Simulation summary

rutile (titania), (Mg_Ti + Vac_O) complex, q = 0
functional: DFT (r2SCAN)
remark: such values missed their lab check, which had only other elements
initial-state Ti 2p core-level binding energy shift relative to the pristine crystal for an atom 2.6 Å from the defect center: -0.43 eV
initial-state Ti 2p core-level binding energy shift relative to the pristine crystal for an atom 3.1 Å from the defect center: -0.47 eV
initial-state Ti 2p core-level binding energy shift relative to the pristine crystal for an atom 3.7 Å from the defect center: -0.21 eV